Computed values

r2SCAN+rVV10 run on Pd7Pb (#225), in the Ag7Pb lattice finished: density of electronic states g(E) within roughly 0.2 eV on either side of the Fermi level = 1.455 states/eV per atom
r2SCAN+SOC run on Zr3VMoC5 (#8) finished: density of electronic states g(E) within roughly 0.2 eV on either side of the Fermi level = 0.329 states/eV per atom
r2SCAN run on D0a MoNi3, (010) in-plane biaxial strain of +2.4%, no out-of-plane cell relaxation finished: density of electronic states g(E) within roughly 0.2 eV on either side of the Fermi level = 0.720 states/eV per atom, energy difference ΔE with respect to the unstrained lattice = 22.91 meV atom⁻¹, mean in-plane stress σ∥ (positive = tensile) = 12.48 GPa
MS2 run on Nb6Cr2Sn (#44), (001) in-plane biaxial strain of +3%, no out-of-plane cell relaxation finished: density of electronic states g(E) within roughly 0.2 eV on either side of the Fermi level = 1.046 states/eV per atom
PBEsol run on GdAu2Mg (Fm-3m) finished: density of electronic states g(E) within roughly 0.2 eV on either side of the Fermi level = 0.638 states/eV per atom, average Fermi velocity = 6.322 10⁵ m/s, spin polarisation in the vicinity of the Fermi level = -4.18 %, Voigt–Reuss–Hill shear modulus = 16.04 GPa, Young's modulus E in the Hill approximation = 45.44 GPa, stiffness matrix element C11 = 118.6 GPa
PBEsol run on Y2Co2CSn2 (C2/m) finished: density of electronic states g(E) within roughly 0.2 eV on either side of the Fermi level = 0.613 states/eV per atom
r2SCAN run on Rh8Co (#139), pressurized to 4 GPa finished: density of electronic states g(E) within roughly 0.2 eV on either side of the Fermi level = 1.417 states/eV per atom, spin polarisation in the vicinity of the Fermi level = 18.96 %
LDA run on YHf2Al4 (#139) finished: density of electronic states g(E) within roughly 0.2 eV on either side of the Fermi level = 0.826 states/eV per atom
rMS-RPBEl run on Lu2C (#164) finished: density of electronic states g(E) within roughly 0.2 eV on either side of the Fermi level = 0.728 states/eV per atom, average Fermi velocity = 2.426 10⁵ m/s
PBEsol run on PdAuAgIn (#216) finished: density of electronic states g(E) within roughly 0.2 eV on either side of the Fermi level = 0.322 states/eV per atom, average Fermi velocity = 11.57 10⁵ m/s
r2SCAN+D3(BJ) run on BaCu2Bi4 (#65), in the BaAu2Bi4 lattice (remark: doubtful) finished: density of electronic states g(E) within roughly 0.2 eV on either side of the Fermi level = 0.444 states/eV per atom
r2SCAN+SOC run on cubic Laves phase LaAl2 (Fd-3m) finished: density of electronic states g(E) within roughly 0.2 eV on either side of the Fermi level = 0.583 states/eV per atom